Computed values

[PBEsol on HSE06 geometries] monoclinic zirconium oxide, Al–Hf complex (AlZr–HfZr), charge 0, spin 1/2, about C1 symmetry, nucleus: O with 3 Zr at 2.03 to 2.18 Å, 2.97 Å from the atom with the most spin (remark: a lower, rearranged state exists): isotropic ¹⁷O hyperfine coupling a = -2.30 MHz, axial ¹⁷O hyperfine coupling b (A∥ = a + 2b) = -5.66 MHz, quadrupole coupling eQVzz/h of ¹⁷O = -0.94 MHz, net spin on the atom (in its Voronoi cell) = 0.035 electrons
[HSE06] β-Ga2O3 (C2/m), Mg on Ga's site next to S on O's site, charge 0, spin 1/2, on the O site with 3 Ga at a mean 1.91 Å and the Ga site with 6 O at a mean 2.00 Å, about C1 symmetry, nucleus: O with 3 Ga at 1.88 to 2.04 Å, 2.49 Å from the atom with the most spin (remark: this charge is never the stable one): isotropic ¹⁷O hyperfine coupling a = -90.1 MHz, axial ¹⁷O hyperfine coupling b (A∥ = a + 2b) = -43.2 MHz, quadrupole coupling eQVzz/h of ¹⁷O = 3.75 MHz, field-gradient asymmetry η = 0.60, net spin on the atom (in its Voronoi cell) = 0.261 electrons, net s spin on the atom (in its PAW sphere) = 0.012 electrons
[r²SCAN on HSE06 geometries] anatase (titania), Mn-on-Ti substitution (MnTi), charge +1, spin 2, about Cs symmetry, nucleus: O with 3 Ti at 1.92 to 2.00 Å, 4.27 Å from the atom with the most spin, mean of 2 alike (remark: a lower, rearranged state exists; a state with opposed spins is lower; the ground state is unsure; in a test radical the isotropic part was over 25% off the all-electron value): isotropic ¹⁷O hyperfine coupling a = -2.57 MHz, axial ¹⁷O hyperfine coupling b (A∥ = a + 2b) = -2.01 MHz
[HSE06] alpha-Al2O3 (R-3c), Ir on Al's site, charge -3, spin 1/2, about C1 symmetry, nucleus: O with 4 Al at 1.84 to 2.02 Å, 2.76 Å from the atom with the most spin (remark: this charge is never the stable one): isotropic ¹⁷O hyperfine coupling a = -77.3 MHz, axial ¹⁷O hyperfine coupling b (A∥ = a + 2b) = -9.32 MHz, quadrupole coupling eQVzz/h of ¹⁷O = 2.30 MHz, field-gradient asymmetry η = 0.19, net spin on the atom (in its Voronoi cell) = 0.080 electrons, net s spin on the atom (in its PAW sphere) = 0.009 electrons
[DD-PBE0 on HSE06 geometries] α-quartz silicon dioxide (P3221), Ge–S complex (GeSi–SO), charge -1, spin 1/2, about C1 symmetry, nucleus: O with 2 Si at 1.61 Å, 3.42 Å from the atom with the most spin (remark: a lower, rearranged state exists): isotropic ¹⁷O hyperfine coupling a = -7.92 MHz, axial ¹⁷O hyperfine coupling b (A∥ = a + 2b) = -0.88 MHz, quadrupole coupling eQVzz/h of ¹⁷O = -5.59 MHz, net spin on the atom (in its Voronoi cell) = 0.017 electrons
[DD-PBE0 on HSE06 geometries] ferroelectric orthorhombic hafnium dioxide, Mg-on-Hf substitution (MgHf), charge -1, spin 1/2, about C1 symmetry, nucleus: O with 3 Hf at 2.05 to 2.14 Å, 2.83 Å from the atom with the most spin (remark: this charge is never the stable one; the electron may be partly the host's own): isotropic ¹⁷O hyperfine coupling a = -3.15 MHz, axial ¹⁷O hyperfine coupling b (A∥ = a + 2b) = -3.25 MHz, quadrupole coupling eQVzz/h of ¹⁷O = -1.11 MHz, net spin on the atom (in its Voronoi cell) = 0.016 electrons
[r²SCAN on HSE06 geometries] HfZrO4 (hafnium zirconate) (Pc), Ga–H complex (Ga_Hf–H_i), polar orthorhombic phase, Hf and Zr in alternate (001) planes, charge +1, spin 1/2, about C1 symmetry, nucleus: O with 2 Hf at 2.05 to 2.12 Å and 1 Zr at 2.16 Å, 4.86 Å from the atom with the most spin (remark: a lower, rearranged state exists; in a test radical the isotropic part was over 25% off the all-electron value): isotropic ¹⁷O hyperfine coupling a = -5.91 MHz, axial ¹⁷O hyperfine coupling b (A∥ = a + 2b) = -5.66 MHz
[PBEsol on HSE06 geometries] rutile germanium oxide (P42/mnm), Mo-on-Ge substitution (MoGe), charge 0, spin 1, about D2h symmetry, nucleus: O with 2 Ge at 1.86 to 1.88 Å and 1 Mo at 1.99 Å, 1.99 Å from the atom with the most spin, mean of 4 alike: isotropic ¹⁷O hyperfine coupling a = 2.17 MHz, axial ¹⁷O hyperfine coupling b (A∥ = a + 2b) = -2.52 MHz, quadrupole coupling eQVzz/h of ¹⁷O = 5.41 MHz, net spin on the atom (in its Voronoi cell) = 0.074 electrons
[r²SCAN on HSE06 geometries] zircon (ZrSiO4), La–vacancy complex (LaZr–VO), charge -2, spin 1/2, about Cs symmetry, nucleus: O with 1 Si at 1.69 Å and 2 Zr at 2.11 to 2.32 Å, 2.32 Å from the atom with the most spin (remark: in a test radical the isotropic part was over 25% off the all-electron value): isotropic ¹⁷O hyperfine coupling a = 9.68 MHz, axial ¹⁷O hyperfine coupling b (A∥ = a + 2b) = 0.78 MHz
[HSE06] antiferrodistortive strontium titanium oxide, Rh-on-Ti substitution (RhTi), charge 0, spin 1/2, about C1 symmetry, nucleus: O with 1 Rh at 1.93 Å, 1 Ti at 2.02 Å and 3 Sr at 2.65 to 2.75 Å, 1.93 Å from the atom with the most spin (remark: some of the distortion may be the host's own): isotropic ¹⁷O hyperfine coupling a = -7.84 MHz, axial ¹⁷O hyperfine coupling b (A∥ = a + 2b) = -17.6 MHz, quadrupole coupling eQVzz/h of ¹⁷O = -5.49 MHz, field-gradient asymmetry η = 0.59, net spin on the atom (in its Voronoi cell) = 0.104 electrons, net s spin on the atom (in its PAW sphere) = 0.002 electrons
[r²SCAN on HSE06 geometries] wurtzite zinc(II) oxide, Na–vacancy complex (NaZn–VO), charge 0, spin 1/2, about Cs symmetry, nucleus: O with 4 Zn at 1.93 to 2.01 Å, 3.24 Å from the atom with the most spin, mean of 2 alike (remark: this charge is never the stable one; in a test radical the isotropic part was over 25% off the all-electron value): isotropic ¹⁷O hyperfine coupling a = -21.8 MHz, axial ¹⁷O hyperfine coupling b (A∥ = a + 2b) = -4.82 MHz
[HSE06] rutile stannic oxide, Al–In complex (AlSn–InSn), charge -1, spin 1/2, about Cs symmetry, nucleus: O with 1 Al at 2.06 Å, 1 Sn at 2.18 Å and 1 In at 2.31 Å, with the most spin: isotropic ¹⁷O hyperfine coupling a = -51.8 MHz, axial ¹⁷O hyperfine coupling b (A∥ = a + 2b) = -131 MHz, quadrupole coupling eQVzz/h of ¹⁷O = -13.6 MHz, field-gradient asymmetry η = 0.26, net spin on the atom (in its Voronoi cell) = 0.899 electrons, net s spin on the atom (in its PAW sphere) = 0.013 electrons